Simulation summary

Compound, System, Functional, Remark, Result
bilayer of α-In2Se3-type Al2Te3 (fourfold side up) on α-In2Se3-type Al2Te3 (fourfold side down) in AbBcA BcAaB stacking, "atomic planes listed from the bottom, A/B/C for anions and a/b/c for cations", optB86b-vdW, not checked against measurements; sensitive to the choice of valence shells, spacing of the atomic planes bounding the van der Waals gap 3.322 Å
"bilayer GaS (parallel, AbbA BccB stacking)", "biaxial strain of -4%, stacking sequence read from the bottom up, capital letters denote anions", rev-vdW-DF2, not checked against measurements, "spacing of the atomic planes bounding the van der Waals gap 3.174 Å; ΔV (top vacuum − bottom vacuum) -17.9 mV; interlayer C-mode frequency (rigid-layer approximation) 14.8 cm⁻¹; interlayer breathing mode of rigid layers 29.6 cm⁻¹; interlayer electrostatic potential difference (top minus bottom, averaged over each layer's atoms) -17.5 mV"
bilayer of ZrSSe (S-Zr-Se from the bottom) on ZrSSe (Se-Zr-S from the bottom) in AcB CbA stacking, "atomic planes listed from the bottom, A/B/C for anions and a/b/c for cations", LDA, not checked against measurements, spacing of the atomic planes bounding the van der Waals gap 2.960 Å; interlayer C-mode frequency (rigid-layer approximation) 7.2 cm⁻¹; interlayer breathing mode of rigid layers 33.7 cm⁻¹
a bilayer of BiTeCl (Te-Bi-Cl from the bottom) on BiTeCl (Cl-Bi-Te from the bottom) in AcB CaB stacking, "sites lettered from the bottom, anions in capitals", rev-vdW-DF2, not checked against measurements; sensitive to the choice of valence shells, spacing of the atomic planes bounding the van der Waals gap 3.168 Å
an antiparallel bilayer of GaSe-type AlSe on HfSe2 in AbC AccA stacking, "sites lettered from the bottom, anions in capitals, strained to a common lattice", LDA, not checked against measurements, spacing of the atomic planes bounding the van der Waals gap 3.013 Å; ΔV (top vacuum − bottom vacuum) 123.3 mV; interlayer C-mode frequency (rigid-layer approximation) 16.0 cm⁻¹; interlayer breathing mode of rigid layers 31.5 cm⁻¹
a bilayer of PtSSe (Se-Pt-S from the bottom) on H-MoTe2 in AbA BcA stacking, "sites lettered from the bottom, anions in capitals, strained to a common lattice", rev-vdW-DF2, not checked against measurements; sensitive to the choice of valence shells, spacing of the atomic planes bounding the van der Waals gap 3.182 Å
bilayer of PtSSe (S-Pt-Se from the bottom) on PtSSe (Se-Pt-S from the bottom) in AcB CaB stacking, "atomic planes listed from the bottom, A/B/C for anions and a/b/c for cations", optB86b-vdW, not checked against measurements; sensitive to the choice of valence shells, spacing of the atomic planes bounding the van der Waals gap 2.703 Å
antiparallel bilayer of H-WTe2 on PtS2 in AbC AcA stacking, "site letters run upward, cations lowercase and anions uppercase, layers constrained to equal in-plane lattice constants", LDA, not checked against measurements, spacing of the atomic planes bounding the van der Waals gap 2.851 Å; ΔV (top vacuum − bottom vacuum) 567.7 mV; interlayer C-mode frequency (rigid-layer approximation) 24.4 cm⁻¹; interlayer breathing mode of rigid layers 29.9 cm⁻¹